| compound | system | method | remark | ΔE_seg (bulk Cu substitutional reference, negative = exothermic segregation) [eV] |
|---|---|---|---|---|
| Nb segregant at the Ta-terminated Cu(111)/WC-type TaN(0001) coincidence interface | solute occupying the most open Cu site, one per 0.66 nm², surface cells matched 4:3, rotated by 30°, TaN strained -0.6% and -0.6% | r2SCAN | not checked against measurements; an idealized interface, with no sites tried inside the TaN | -0.77 |